DFT results

| compound | symmetry | system | expt. | theory | remark | electron effective mass m* [m_0] |
|---|---|---|---|---|---|---|
| zinc-blende BeS | F-43m | +1.5% biaxial strain in the (111) plane, other dimensions held | - | HSE06 hybrid DFT | - | 0.36 |
| KBrI6 | R-3m | - | - | DFT (PBEsol) | - | 0.21 |
| ZnNa4P2 | R-3m | - | - | SOGGA | - | 0.20 |
| AlAgSiTe4 | I-4 | +1.6% uniaxial strain along [001] | - | DFT-LDA | - | 0.50 |
| Sr2Al3GaSe8 | Pm | - | - | vdW-DF-C09 | - | 0.23 |
| C18H12F4 | P-1 | +1% uniaxial strain along [010] | - | r2SCAN+D3(BJ) | doubtful | 1.78 |
| In2MoNaF6 | Fm-3m | - | - | DFT (PBEsol) | - | 0.42 |
| As4SO7 | P-1 | at 3 GPa | - | SOGGA | - | 1.10 |
| ZrAl4GeS10 | Amm2 | -0.5% biaxial strain in the (100) plane | - | DFT (PBEsol) | doubtful | 0.75 |
| Zn2CdMgSe2S2 | Cm | - | - | DFT (PBEsol) | - | 0.14 |
| AlIn4P3Sb2 | I-4m2 | - | - | r2SCAN meta-GGA | - | 0.06 |
| WGeO4 | Pnna | +2% biaxial strain in the (001) plane, other dimensions held | - | r2SCAN meta-GGA | - | 1.57 |
| gamma-GaSe | R3m | +1% uniaxial strain along [11-20] | unstrained GaSe (hexagonal, P63/mmc): electron mass = 1.6 m_e (along c) | HSE06+D3 | - | 0.15 |
| HgCdMg2Te4 | I-4 | -1.5% biaxial strain in the (001) plane | - | WC | - | 0.11 |
| Ga2InTeSe2 | - | 2D slab | - | r2SCAN meta-GGA | - | 0.18 |
| ZnPb2MgTe4 | R3m | - | - | r2SCAN meta-GGA | - | 0.67 |